When $\mathrm{H_{P}}$ in zinc-blende aluminum phosphide (neutral, H relaxed off the site, like an interstitial beside a vacancy, 1e20 defects/cm³, 300 K, relaxation-time approximation) is calculated with r2SCAN + T-matrix and Boltzmann transport (remark: this method missed its lab check), the cut-off frequency below which phonon modes account for 50% of the lattice heat conduction is 2.4 THz and the MFP at the 50% point of the phonon thermal conductivity accumulation function is 75 nm. When $\mathrm{Mg_{i}}$ in zinc-blende gallium phosphide (space group F$\bar{4}$3m) (charge +2, no free-carrier scattering, 1e20 defects/cm³, 300 K, relaxation-time approximation) is calculated with HSE06 (partly with r2SCAN force constants) + T-matrix and Boltzmann transport (remark: the same calculation in r2SCAN missed its lab check on dopants that give free carriers; the defect's scattering is probably a little low), the cut-off frequency below which phonon modes account for 50% of the lattice heat conduction is 1.8 THz and the MFP at the 50% point of the phonon thermal conductivity accumulation function is 760 nm. When Ga on C's site in 4H-SiC (space group P63mc) (4H polytype, hexagonal (h) C site, charge +1, 2 unpaired electrons, no free-carrier scattering, 1e20 defects/cm³, 300 K, relaxation-time approximation) is calculated with PBEsol (partly with r2SCAN force constants) + T-matrix and Boltzmann transport (remark: the same calculation in r2SCAN missed its lab check on dopants that give free carriers; the defect's scattering is probably a little low; leaves out scattering by the defect's spin or reorientation; from a small supercell, whose images affect the defect strongly; sensitive to a small gap between the defect's levels), the cut-off frequency below which phonon modes account for 50% of the lattice heat conduction is 2.2 THz and the MFP at the 50% point of the phonon thermal conductivity accumulation function is 1300 nm. When $\mathrm{Se_{O}}$ in MgO (magnesium oxide) (space group Fm$\bar{3}$m) (neutral, 1e20 defects/cm³, 300 K, relaxation-time approximation) is calculated with PBEsol (partly with r2SCAN force constants) + T-matrix and Boltzmann transport (remark: the same calculation in r2SCAN missed its lab check), the cut-off frequency below which phonon modes account for 50% of the lattice heat conduction is 5.6 THz and the MFP at the 50% point of the phonon thermal conductivity accumulation function is 29 nm. We ran HSE06 (partly with r2SCAN force constants) + T-matrix and Boltzmann transport on $\mathrm{Sb_{Sn}}$ in rutile tin dioxide (charge +1, no free-carrier scattering, 1e20 defects/cm³, 300 K, relaxation-time approximation) (remark: the same calculation in r2SCAN missed its lab check on dopants that give free carriers; the defect's scattering is probably a little low) and found that its cut-off frequency below which phonon modes account for 50% of the lattice heat conduction is 3.0 THz and its MFP at the 50% point of the phonon thermal conductivity accumulation function is 86 nm. When $\mathrm{Cu_{i}}$ in zinc-blende aluminum arsenide (space group F$\bar{4}$3m) (charge +1, no free-carrier scattering, 1e20 defects/cm³, 300 K, relaxation-time approximation) is calculated with r2SCAN + T-matrix and Boltzmann transport (remark: this method missed its lab check on dopants that give free carriers; the defect's scattering is probably a little low), the cut-off frequency below which phonon modes account for 50% of the lattice heat conduction is 2.1 THz and the MFP at the 50% point of the phonon thermal conductivity accumulation function is 160 nm. We ran PBEsol (partly with r2SCAN force constants) + T-matrix and Boltzmann transport on $\mathrm{H_{P}}$ in zinc-blende indium phosphide (neutral, H relaxed off the site, like an interstitial beside a vacancy, 1e20 defects/cm³, 300 K, relaxation-time approximation) (remark: the same calculation in r2SCAN missed its lab check) and found that its cut-off frequency below which phonon modes account for 50% of the lattice heat conduction is 0.76 THz and its MFP at the 50% point of the phonon thermal conductivity accumulation function is 590 nm. We ran HSE06 (partly with r2SCAN force constants) + T-matrix and Boltzmann transport on $\mathrm{P_{As}}$ in cubic gallium arsenide (neutral, 1e20 defects/cm³, 300 K, relaxation-time approximation) (remark: the same calculation in r2SCAN missed its lab check) and found that its cut-off frequency below which phonon modes account for 50% of the lattice heat conduction is 1.7 THz and its MFP at the 50% point of the phonon thermal conductivity accumulation function is 240 nm. When $\mathrm{Y_{Ga}}$ in monoclinic gallium(III) oxide (octahedral Ga site, neutral, 1e20 defects/cm³, 300 K, relaxation-time approximation) is calculated with r2SCAN + T-matrix and Boltzmann transport (remark: this method missed its lab check), the cut-off frequency below which phonon modes account for 50% of the lattice heat conduction is 2.1 THz and the MFP at the 50% point of the phonon thermal conductivity accumulation function is 69 nm. We ran r2SCAN + T-matrix and Boltzmann transport on interstitial Li in diamond cubic Si (space group Fd-3m) (charge +1, no free-carrier scattering, 1e20 defects/cm³, 300 K, relaxation-time approximation) (remark: this method missed its lab check on dopants that give free carriers) and found that its cut-off frequency below which phonon modes account for 50% of the lattice heat conduction is 2.4 THz and its MFP at the 50% point of the phonon thermal conductivity accumulation function is 760 nm. When Fe on B's site in cubic BAs (space group F-43m) (neutral, 1 unpaired electron, 1e20 defects/cm³, 300 K, relaxation-time approximation) is calculated with PBEsol (partly with r2SCAN force constants) + T-matrix and Boltzmann transport (remark: the same calculation in r2SCAN missed its lab check; leaves out scattering by the defect's spin or reorientation; rough, as its spin state depends on the k-points), the cut-off frequency below which phonon modes account for 50% of the lattice heat conduction is 5.2 THz and the MFP at the 50% point of the phonon thermal conductivity accumulation function is 79 nm. When $\mathrm{Sb_{In}}$ in bixbyite indium(III) oxide (S6-symmetric In site, charge +2, no free-carrier scattering, 1e20 defects/cm³, 300 K, relaxation-time approximation) is calculated with PBEsol (partly with r2SCAN force constants) + T-matrix and Boltzmann transport (remark: the same calculation in r2SCAN missed its lab check on dopants that give free carriers; the defect's scattering is probably a little low), the cut-off frequency below which phonon modes account for 50% of the lattice heat conduction is 1.5 THz and the MFP at the 50% point of the phonon thermal conductivity accumulation function is 130 nm.